Simulation summary

Q: What does PET-OMat-S (machine-learned potential) give for SrMgBi (I4/mmm)?
A: The incompressibility is 33 GPa.

Task: estimate the PET-OMat-S (machine-learned potential) result for Ti6TlInN2 (P4/mmm) (1 + 1 superlattice).
Answer: incompressibility 140 GPa

Task: estimate the MACE-MPA-0 (machine-learned potential) result for Ta2MoFe (P4/mmm).
Answer: incompressibility 266 GPa

Task: estimate the PET-OMat-S (machine-learned potential) result for magnesium oxide (MgO).
Answer: incompressibility 153 GPa
In the lab, MgO (Fm-3m) shows a bulk modulus of 162.2 GPa (298 K, isothermal).

Task: estimate the GGA-PBEsol result for rock salt indium monoselenide.
Answer: incompressibility 59 GPa
As measured, it has a bulk modulus of 51.2 GPa (rock-salt, high-pressure phase, equation of state extrapolated to zero pressure, powder XRD).

Q: What does PET-OMat-S (machine-learned potential) give for LaCoCuSi2 (P4/nmm)?
A: The incompressibility is 111 GPa.

Task: estimate the GGA-PBEsol result for Sc3ZnN (Pm-3m).
Answer: incompressibility 114 GPa

Q: What does SevenNet-l3i5 (machine-learned potential) give for tetragonal lanthanum fluoride selenide?
A: The incompressibility is 86 GPa.

Task: estimate the PET-MAD-S 1.6 (machine-learned potential) result for MgCdScN (P2/c) (superlattice period 2 + 2).
Answer: incompressibility 67 GPa

Q: What does PET-MAD-S 1.6 (machine-learned potential) give for YScTa2Ir4Sb4 (P21) (superlattice period 2 + 2)?
A: The incompressibility is 133 GPa.

Task: estimate the WC result for BaSrO2 (P-6m2) (superlattice period 1 + 1).
Answer: incompressibility 89 GPa

Task: estimate the EAM (force field) result for FeCoPt6 (Fm-3m) (superlattice period 1 + 1).
Answer: incompressibility 279 GPa

Q: What does EAM (force field) give for Pt2Cu3Au3 (P2/m) (1 + 1 superlattice)?
A: The incompressibility is 164 GPa.

Q: What does PET-MAD-S 1.6 (machine-learned potential) give for cubic aluminum nitride (F-43m)?
A: The incompressibility is 192 GPa.
Experiment gives AlN (wurtzite, P63mc) a bulk modulus of 210 GPa (300 K, adiabatic, derived from single-crystal stiffnesses).

Q: What does r²SCAN give for Cu3FeSe4 (P-43m)?
A: The incompressibility is 35 GPa.

Q: What does GGA-PBEsol give for LaScAl4 (Pmma) (superlattice period 2 + 2)?
A: The incompressibility is 79 GPa.

Task: estimate the PET-MAD-S 1.6 (machine-learned potential) result for MgHf2 (R-3m).
Answer: incompressibility 69 GPa

Task: estimate the PET-MAD-S 1.6+D3(BJ) (machine-learned potential) result for Zn4SSeTe2 (I-4).
Answer: incompressibility 58 GPa

Task: estimate the optB88-vdW result for KNaCu2Te2 (P-3m1).
Answer: incompressibility 36 GPa

Task: estimate the MACE-MPA-0 (machine-learned potential) result for 2H-silicon carbide.
Answer: incompressibility 218 GPa
Measurements on SiC (β (3C), F-43m) find a bulk modulus of 225 GPa (298 K, from elastic constants).

Q: What does PET-OMat-S (machine-learned potential) give for MgMnW2O8 (P2) (1 + 1 superlattice) (remark: not the ground state)?
A: The incompressibility is 129 GPa.

Task: estimate the PET-OMat-S (machine-learned potential) result for Zn4TeSSe2 (P2221) (superlattice period 2 + 2).
Answer: incompressibility 54 GPa

Task: estimate the GGA-PBEsol result for Pb2SeS (P-3m1) (superlattice period 3 + 3).
Answer: incompressibility 57 GPa

Q: What does MACE-MPA-0 (machine-learned potential) give for Ba2Mg4CoPt (Amm2) (superlattice period 1 + 1)?
A: The incompressibility is 35 GPa.